Simulation summary

HSE03 run on rhombohedral Mg4Co2NiZn (space group R-3m) finished: computed electronic band gap = 0.00 eV
r²SCAN+rVV10 run on hexagonal CHF3 (space group P6_3), at a pressure of 8 GPa finished: computed electronic band gap = 11.20 eV
HSE06 run on monoclinic Ta3VMoC5 (space group Cm) finished: computed electronic band gap = 0.00 eV
r²SCAN+rVV10 run on trigonal ZrSnS2Te2 (space group P-3m1) finished: computed electronic band gap = 0.00 eV